Computed values

triclinic TaNbNi$_{10}$ (P$\bar{1}$) | MS0 | theoretical bandgap 0.00 eV
orthorhombic ScHf$_3$Pt$_2$ (Pmc2$_1$) | HSE | theoretical bandgap 0.00 eV
monoclinic CrP$_2$ (C2/m), (100) facet, 14.1 Å slab | HSE03 | theoretical bandgap 0.00 eV
cubic V$_2$MoMn (F$\bar{4}$3m) | HSE | theoretical bandgap 0.00 eV
monoclinic Sr$_4$Cd$_2$BiSb$_3$ (Cm) | vdW-DF-cx | theoretical bandgap 0.48 eV
orthorhombic La$_3$Ni (Pnma), (100) facet, 7.0 Å slab | AM05 | theoretical bandgap 0.00 eV
half-Heusler LiMgBi | GW (G0W0@r²SCAN) | theoretical bandgap 1.43 eV; vs observed: band gap 0.4 eV (antifluorite type)
Ni2CuAl5 (R3m), (11-20) surface, 6.9 Å film | HSE | theoretical bandgap 0.00 eV